Simulation summary

DFT (r2SCAN) predicts that B₃As₂Sb (I-4m2) has a lowest Γ-point phonon frequency excluding acoustic modes (imaginary reported as negative) of 139.4 cm-1, an average κL at 300 K of 312.6 W m-1 K-1, a lattice contribution to the thermal conductivity normal to the c axis at 300 K of 384.0 W m-1 K-1 and a direction-averaged lattice contribution to the thermal conductivity at 300 K with every element isotopically pure of 392.9 W m-1 K-1.
DFT (PBEsol) predicts that Al2BP2As (P3m1) (-1.5% biaxial strain in the (10-10) plane) has an average volume per atom of 17.9 Å3/atom.